compound, symmetry, system, method, result
monoclinic Re₂TaAl₅Ti, Cm, with the lattice vectors of TiAl₅TaMn₂, DFT-r2SCAN, average distance from each atom to its closest neighbor 2.596 Å; average of the 8 shortest interatomic distances from the Re site 2.617 Å
Sc3GaAl4N8, Cm, +2% biaxial strain in the (010) plane, r2SCAN+rVV10, computed band gap 3.42 eV